A Ga atom (bonded to 4 O at 1.81 to 1.92 Å) in amorphous InGaZnO4 (defect-free, quenched sample 5) was studied in DFT (r2SCAN) (remark: such values missed their lab check; a learned potential made the glass), where its ⁷¹Ga quadrupole coupling C_Q (eQV_zz/h) equals 20.6 MHz and its quadrupolar asymmetry parameter η<sub>Q</sub> equals 0.67.